crystal, symmetry, case, method, remark, result
UReB4, Cmmm, "(010) surface, 9.3 Å film", DFT-r2SCAN, -, avg. NN distance r_NN 1.992 Å; geometric slab thickness excluding atomic radii 8.101 Å; minimum nearest-neighbour distance 1.730 Å
Ru2Co5, -, "(0001)-oriented slab, ~14 Å slab cut parallel to {111} of the cubic parent structure, with Ir occupying the outermost Ru sites", DFT-PBEsol, -, avg. NN distance r_NN 2.479 Å; thickness between the outermost atoms 12.00 Å; nearest-neighbour separation between a substitutional atom and the host film 2.557 Å
Ni8In(110), No. 139, t_film = 10.7 Å, DFT-r2SCAN, -, avg. NN distance r_NN 2.432 Å; geometric slab thickness excluding atomic radii 9.080 Å; minimum nearest-neighbour distance 2.381 Å
Pt, I4/mmm, "(110) surface, 16.6 Å film", DFT-r2SCAN, -, avg. NN distance r_NN 2.714 Å; geometric slab thickness excluding atomic radii 14.29 Å; minimum nearest-neighbour distance 2.714 Å
Y3Au2Ag3(10-10), No. 189, t_film = 19.1 Å, DFT-r2SCAN, -, avg. NN distance r_NN 2.920 Å; geometric slab thickness excluding atomic radii 17.43 Å; minimum nearest-neighbour distance 2.864 Å
Fe4Pt2Pd3, C2/m, "(100) surface, 16.0 Å film", DFT-r2SCAN, -, avg. NN distance r_NN 2.601 Å; geometric slab thickness excluding atomic radii 14.89 Å; minimum nearest-neighbour distance 2.518 Å
Ni2AgIn2, -, "(11-20)-oriented slab, thickness of about 9 Å, with substitution of the outermost Ag by Co", DFT-PBEsol, -, avg. NN distance r_NN 2.507 Å; thickness between the outermost atoms 6.868 Å; nearest-neighbour separation between a substitutional atom and the host film 2.359 Å
TiSnSe4, No. 12, "2D sheet, 1L nanosheet", rVV10, -, avg. NN distance r_NN 2.632 Å; thickness between the outermost atoms 3.196 Å; cell length a 3.675 Å; lattice parameter b 6.688 Å
CrFe3Sb4, P-3m1, "(10-10) surface, 3.4 Å film", DFT-PBEsol, -, avg. NN distance r_NN 2.506 Å; geometric slab thickness excluding atomic radii 2.691 Å; minimum nearest-neighbour distance 2.373 Å
V3Se4(110), No. 12, t_film = 6.4 Å, DFT-PBEsol, not the ground state, avg. NN distance r_NN 2.373 Å; geometric slab thickness excluding atomic radii 5.751 Å; minimum nearest-neighbour distance 2.328 Å
Sr4RhAg(110), No. 15, t_film = 14.3 Å, DFT-r2SCAN, -, avg. NN distance r_NN 3.123 Å; geometric slab thickness excluding atomic radii 12.31 Å; minimum nearest-neighbour distance 3.001 Å
Ti4Nb3(110), No. 139, t_film = 6.9 Å, DFT-r2SCAN, -, avg. NN distance r_NN 2.702 Å; geometric slab thickness excluding atomic radii 4.545 Å; minimum nearest-neighbour distance 2.662 Å
Mg2Zn3Se4Te(11-20), No. 160, t_film = 4.1 Å, DFT-HSE06, -, avg. NN distance r_NN 2.446 Å; geometric slab thickness excluding atomic radii 2.746 Å; minimum nearest-neighbour distance 2.384 Å
BaMgAu2Al2, P-3m1, "(11-20) surface, 9.0 Å film", DFT-r2SCAN, -, avg. NN distance r_NN 2.763 Å; geometric slab thickness excluding atomic radii 7.056 Å; minimum nearest-neighbour distance 2.489 Å
CaRhSiN(100), No. 129, t_film = 7.7 Å, DFT-r2SCAN, -, avg. NN distance r_NN 2.006 Å; geometric slab thickness excluding atomic radii 6.003 Å; minimum nearest-neighbour distance 1.657 Å
RhZnSn, F-43m, "(110) surface, 8.6 Å film", DFT-r2SCAN, -, avg. NN distance r_NN 2.552 Å; geometric slab thickness excluding atomic radii 6.549 Å; minimum nearest-neighbour distance 2.511 Å
CoSeBr, No. 12, "2D sheet, 1L nanosheet", r2SCAN+rVV10, -, avg. NN distance r_NN 2.369 Å; thickness between the outermost atoms 2.823 Å; cell length a 3.427 Å; lattice parameter b 6.134 Å
NaAsS2(100), No. 15, t_film = 13.2 Å, DFT-HSE06, -, avg. NN distance r_NN 2.364 Å; geometric slab thickness excluding atomic radii 12.72 Å; minimum nearest-neighbour distance 2.210 Å
ZrTi3Nb3, -, "(001)-oriented slab, ≈15-Å-thick layer with the outermost Zr substituted by Hf, indices in the ordered crystal's lattice basis", DFT-PBEsol, -, avg. NN distance r_NN 2.718 Å; thickness between the outermost atoms 13.67 Å; nearest-neighbour separation between a substitutional atom and the host film 2.785 Å
IrRhNi2Al4, P4/mmm, "(110) surface, 10.4 Å film", DFT-r2SCAN, -, avg. NN distance r_NN 2.480 Å; geometric slab thickness excluding atomic radii 8.549 Å; minimum nearest-neighbour distance 2.392 Å
Mn6FeCo5(001), No. 71, t_film = 11.9 Å, DFT-PBEsol, -, avg. NN distance r_NN 2.372 Å; geometric slab thickness excluding atomic radii 9.995 Å; minimum nearest-neighbour distance 2.300 Å
CdZnS2(100), No. 115, t_film = 17.7 Å, DFT-HSE06, -, avg. NN distance r_NN 2.403 Å; geometric slab thickness excluding atomic radii 16.48 Å; minimum nearest-neighbour distance 2.287 Å
Y2TeSe, P4mm, "(110) surface, 11.6 Å film", DFT-PBEsol, -, avg. NN distance r_NN 2.905 Å; geometric slab thickness excluding atomic radii 9.902 Å; minimum nearest-neighbour distance 2.779 Å
VTaC2, -, "(100)-oriented slab, thickness of about 13 Å, with substitution of the outermost V by Nb", DFT-PBEsol, -, avg. NN distance r_NN 2.095 Å; thickness between the outermost atoms 11.06 Å; nearest-neighbour separation between a substitutional atom and the host film 2.056 Å